Computed values

formula & case & theory & remark & result \\
\hline
amorphous Ta2O5 with 4.7 OH/nm² & reaction Ru(tmm)(CO)3 → Ru(tmm)(CO)2* + CO (Ru(tmm)(CO)3 = tricarbonyl(trimethylenemethane)ruthenium) at a full inhibitor layer of bis(dimethylamino)dimethylsilane (bound by SiMe2(NMe2)2 + H* → SiC4H12N* + C2H7N; 3.1 per nm²), surface cell area 1.27 nm², p = 10 Pa & transition-state theory on r²SCAN+rVV10 & not checked against measurements; from a constrained structure, not a true saddle; one patch of a glass that a learned potential made; the final products' energy is unknown; the slab has a lower form; with estimated vibrations & log10 of the net rate per site in s⁻¹, ignoring competing reactions (150 °C) -47.4; log10 of the net rate per site in s⁻¹, ignoring competing reactions (250 °C) -38.5; log10 of the net rate per site in s⁻¹, ignoring competing reactions (350 °C) -32.4 \\
AlN in the NaCl (B1) structure containing 4.17% beryllium and 4.17% hafnium on the metal sites & zero pressure, one Al44Be2Hf2N48 SQS & r²SCAN+rVV10 & - & mean Bader charge of Al 2.54 e; mean Bader charge of Hf 2.42 e; mean Bader charge of Be 1.75 e; mean Bader charge of N -2.50 e \\
an O vacancy near the interface of amorphous ZrO2 on amorphous Al2O3 & 0.3 Å into the amorphous Al2O3 from interface 2, at a site bonded to 1 Al + 2 Zr & HISS & one site in one model; shallow levels aren't counted; the defect moves or rebonds away from this site; a lower structure may be missing & stable charge with the Fermi level at the VBM of amorphous ZrO2 2 e; stable charge with the Fermi level at the CBM of amorphous ZrO2 0.00 e \\
fragmentation of gaseous RhCl(OH)⁺ to Rh(OH)⁺ and a neutral Cl atom & - & ωB97M-V//ωB97X-D3(BJ) & not checked against measurements; a ground state's spin is unsure & dissociation energy at 0 K 2.05 eV \\
amorphous SiO2 with 4.1 OH per nm² & reaction O-H* + TaCl5 → O-TaCl4* + HCl, 1.45 nm² cell & ωB97M-V//r²SCAN+rVV10 & not checked against measurements; one patch of a glass that a learned potential made; the slab has a lower form & reaction energy (from the separated reactants to the adsorbed products) -1.23 eV; reaction energy (from the separated reactants to the separated products) -1.03 eV; desorption energy of the gaseous product 0.19 eV \\
substoichiometric polar Pca2_1 HfO2 with uncompensated oxygen vacancies occupying 1.56% of the O sublattice & (001) film at -2% biaxial strain, Hf32O63 cell, uniform polarization reversal with oxygen crossing the cation planes, through Pbcm & r²SCAN+rVV10 & - & mean travel of the anions relative to the cations 0.684 Å; effective charge of an anion over its travel -1.98 e \\
amorphous InGaZnO_x (In/Ga/Zn molar ratio 3/1/2) & O atom (neighbours In at 2.10 Å (which has 6 O), In at 2.14 Å (6 O), In at 2.18 Å (6 O); 3.24 Å from the defect) at interstitial H (charge -1; as H on metal; nearest metals In at 1.8 Å, Zn at 1.8 Å, In at 2.8 Å, Zn at 2.8 Å and Zn at 3.0 Å) & DFT (r2SCAN) & such values missed their lab check; a learned potential made the glass; usually not the lowest form at this charge; includes a lasting rearrangement of the glass & quadrupole coupling C_Q of ¹⁷O 3.11 MHz; field-gradient asymmetry η 0.82 \\
intermediate complex in the ligand exchange MoCl4 + AlH3 → MoHCl3 + AlH2Cl in the gas phase & multiplicity = 3, bonds present: both old and new & PBE0-D3(BJ)//ωB97X-D3(BJ) & not checked against measurements & enthalpy at 298 K relative to the separated reactants -118.0 kJ/mol \\
aqueous-phase Si–O bond cleavage by H2O, aided by H3PO4, in the SiO_xN_y model cluster Si(NH2)3-OSiH3 & 3 extra explicit H2O, [etchant] = 1 M, associative pathway & r²SCAN-D4/SMD//B3LYP-D4 & this method missed its lab check; the change with temperature is unreliable; probably overstates the barrier, as another protonated group would leave first & log10 of the Eyring rate per bond in s⁻¹ (80 °C, 1 mol/L of etchant) -0.9; log10 of the Eyring rate per bond in s⁻¹ (160 °C, 1 mol/L of etchant) 1.6 \\
a parallel bilayer of MoSe2 on WSe2 in AbA CaC stacking & sites lettered from the bottom, anions in capitals, strained to a common lattice, in an applied vertical field D/ε0, positive upward, atoms held fixed & DFT (LDA) & not checked against measurements & energy relative to AbA BcB stacking at 2 V/nm 0.36 meV per unit cell \\
the gas-phase dissociative electron attachment e⁻ + CrCl3 → CrCl2⁻ + Cl & - & CCSD(T)//ωB97X-D3(BJ) & not checked against measurements; some of this molecule's thresholds have a large triples correction & thermochemical threshold energy at 0 K 0.44 eV \\
gaseous SeH(OiPr)⁻ & doublet, anion of: hydrido(isopropoxo)selenium & ωB97X-D3(BJ) & - & zero-point energy 2.792 eV \\
the reaction CCHCCHCHCHCO* → CHCHCHCCHC* + CO* on Rh(111) & - & harmonic transition-state theory on rev-vdW-DF2 & this method missed its lab check on barriers & log10 of the forward rate constant in s⁻¹ (200 °C) 6.4; log10 of the forward rate constant in s⁻¹ (300 °C) 7.8; log10 of the forward rate constant in s⁻¹ (400 °C) 8.7; log10 of the backward rate constant in s⁻¹ (300 °C, per site at unit coverages) 1.8 \\
two-atom system of uncharged Sc and Ir in free space & lowest potential curve found, separated-atom asymptote set to zero & scalar-relativistic MP2 & not checked against measurements & interaction energy (0.7 Å apart) 669.3 eV; interaction energy (0.8 Å apart) 384.0 eV; interaction energy (0.9 Å apart) 224.5 eV \\
Si(100)-(2×1), with one OH and one H on each dimer, and every OH on the same side of the row & surface O atom (bonded to H and Si, and to Al of the adsorbate; 0.1 Å above the adsorbate-free surface's top heavy atom) beside reacted AlMe3 (split into C2H7AlO (with OH from the slab, on O) and CH3 (on Si)), coverage 0.85 per nm² & r²SCAN ΔSCF on r²SCAN+rVV10 geometries & its lab check passed, but had no case like this; other products may be lower & core-level O 1s binding energy (from the vacuum level of the adsorbate-free surface, calibrated to one measured line) 538.04 eV \\
gaseous IrF(NH2) & name: amidofluoroiridium & binary-encounter-Bethe (BEB) theory on Hartree-Fock orbitals with an ωB97M-V threshold & not checked against measurements; Hartree-Fock's electronic state may differ from DFT's; a ground state's spin is unsure & peak total electron-impact ionization cross section 8.76 Å²; electron energy at the peak of the ionization cross section 87 eV \\